Simulation summary

Q: What does transition-state theory on HSE06-D3(BJ)//r2SCAN+rVV10 give for (benzene)(1,3-cyclohexadiene)ruthenium adsorbed on a full inhibitor layer of (dimethylamino)trimethylsilane (bound by SiMe3(NMe2) + H* → SiC3H9* + C2H7N; 2.8 per nm²), less one molecule per cell, on non-crystalline SiO2 with 4.1 surface OH groups per square nanometer (surface cell area 1.45 nm², p = 10 Pa) (remark: not checked against measurements; one patch of a glass that a learned potential made; the slab has a lower form; with estimated vibrations)?
A: The log₁₀ of the equilibrium fractional surface coverage of the undissociated molecule at 250 °C, reactions excluded is -7.7.

Task: estimate the transition-state theory on optB88-vdW//r2SCAN+rVV10 result for Mo(CO)6 adsorbed on a full inhibitor layer of 1,3-dimethylimidazol-2-ylidene (bound by IMe → C5H7N2* + ½ H2; 3.4 per nm²) on bare W(110) (1.48 nm² cell, gas at 10 Pa) (remark: not checked against measurements; with estimated vibrations).
Answer: log₁₀ of the equilibrium fractional surface coverage of the undissociated molecule at 250 °C, reactions excluded -6.7

Task: estimate the transition-state theory on HSE06-D3(BJ)//r2SCAN+rVV10 result for H2 adsorbed on amorphous Si3N4 with 4.3 NH2 and 4.3 NH per nm², carrying the product of Mo(CO)6 → Mo(CO)5* + CO (surface cell area 1.16 nm², p = 10 Pa) (remark: not checked against measurements; one patch of a glass that a learned potential made; the slab has a lower form).
Answer: log₁₀ of the equilibrium fractional surface coverage of the undissociated molecule at 250 °C, reactions excluded -7.3

Q: What does transition-state theory on rev-vdW-DF2//r2SCAN+rVV10 give for tetrakis(dimethylamido)zirconium adsorbed on a full inhibitor layer of acetylacetone (enol) (bound by Hacac → C5H7O2* + ½ H2; 3.4 per nm²), less one molecule per cell, on clean (100) surface of TiN (surface cell area 1.78 nm², p = 10 Pa) (remark: not checked against measurements; with estimated vibrations)?
A: The log₁₀ of the equilibrium fractional surface coverage of the undissociated molecule at 250 °C, reactions excluded is -11.3.

Q: What does transition-state theory on rev-vdW-DF2//r2SCAN+rVV10 give for MoCl5 adsorbed on a full inhibitor layer of methanethiol (bound by MeSH → CH3S* + ½ H2; 7.8 per nm²), less one molecule per cell, on bare Mo(110) (1.54 nm² cell, gas at 10 Pa) (remark: not checked against measurements; each molecule is taken to wait as the bound ion; the adsorbed precursor is ionized, so this holds only at about one per cell; with estimated vibrations)?
A: The log₁₀ of the equilibrium fractional surface coverage of the undissociated molecule at 400 °C, reactions excluded is 0.0.

Q: What does transition-state theory on rev-vdW-DF2//r2SCAN+rVV10 give for MoO2Cl2 adsorbed on a full inhibitor layer of pivalic acid (bound by tBuCOOH + OH* → C5H9O2* + H2O; 3.6 per nm²) on amorphous Al2O3 with 7.2 OH per nm² (1.11 nm² cell, gas at 10 Pa) (remark: not checked against measurements; one patch of a glass that a learned potential made; the slab has a lower form; with estimated vibrations)?
A: The log₁₀ of the equilibrium fractional surface coverage of the undissociated molecule at 400 °C, reactions excluded is -11.3.

Q: What does transition-state theory on rev-vdW-DF2//r2SCAN+rVV10 give for tetrakis(tert-butoxo)hafnium adsorbed on a full inhibitor layer of butylphosphonic acid (bound by BuPO3H2 → PC4H10O3* + ½ H2; 5.7 per nm²), less one molecule per cell, on Ru(0001) (clean surface) (surface cell area 1.57 nm², p = 10 Pa) (remark: not checked against measurements; the reference layer relaxed to a lower form; with estimated vibrations)?
A: The log₁₀ of the equilibrium fractional surface coverage of the undissociated molecule at 250 °C, reactions excluded is -10.5.

Task: estimate the transition-state theory on optB88-vdW//r2SCAN+rVV10 result for (cyclopentadienyl)trimethoxohafnium adsorbed on Co(0001) (clean surface) (surface cell area 0.84 nm², p = 10 Pa) (remark: not checked against measurements; crowded by its periodic images).
Answer: log₁₀ of the equilibrium fractional surface coverage of the undissociated molecule at 250 °C, reactions excluded -1.2

Q: What does transition-state theory on rev-vdW-DF2//r2SCAN+rVV10 give for tricarbonyl(trimethylenemethane)ruthenium adsorbed on a full inhibitor layer of bis(dimethylamino)dimethylsilane (bound by SiMe2(NMe2)2 → SiC6H17N2* + ½ H2; 1.2 per nm²), less one molecule per cell, on bare Pt(111) (1.67 nm² cell, gas at 10 Pa) (remark: not checked against measurements; with estimated vibrations)?
A: The log₁₀ of the equilibrium fractional surface coverage of the undissociated molecule at 250 °C, reactions excluded is 0.0.

Q: What does transition-state theory on optB88-vdW//r2SCAN+rVV10 give for H2 adsorbed on a full inhibitor layer of trimethoxy(propyl)silane (bound by Si(nPr)(OMe)3 + H* → SiC5H13O2* + CH4O; 2.5 per nm²) on amorphous HfO2 with 6.7 OH per nm² (1.19 nm² cell, gas at 10 Pa) (remark: r2SCAN+rVV10 missed its lab check on layers' densities and losses; one patch of a glass that a learned potential made; the reference surface relaxed to a lower form)?
A: The log₁₀ of the equilibrium fractional surface coverage of the undissociated molecule at 250 °C, reactions excluded is -6.6.

Q: What does transition-state theory on rev-vdW-DF2//r2SCAN+rVV10 give for tetraisopropoxohafnium adsorbed on a full inhibitor layer of acetylacetone (enol) (bound by Hacac → C5H7O2* + ½ H2; 2.7 per nm²) on bare Cu(111) (1.48 nm² cell, gas at 10 Pa) (remark: not checked against measurements; the inhibitors move aside, over an unknown barrier; with estimated vibrations)?
A: The log₁₀ of the equilibrium fractional surface coverage of the undissociated molecule at 250 °C, reactions excluded is -9.7.

Task: estimate the transition-state theory on HSE06-D3(BJ)//r2SCAN+rVV10 result for RuO4 adsorbed on amorphous TiO2 with 4.1 OH per nm² (1.46 nm² cell, gas at 10 Pa) (remark: not checked against measurements; one patch of a glass that a learned potential made).
Answer: log₁₀ of the equilibrium fractional surface coverage of the undissociated molecule at 250 °C, reactions excluded -7.2